Within PET-OMat-S+D3(BJ) (machine-learned potential), the PbCd2SeTe2(010) surface in No. 8 (4.5 Å film) is found to have a surface energy γ of 0.31 J m-2. Within r²SCAN+SOC, the CaMg2Ir(110) surface in No. 63 (11.7 Å film) (remark: doubtful) is found to have a near-Fermi-level density of states (DOS, window half-width ≈ 0.2 eV) of 0.521 states/eV per atom.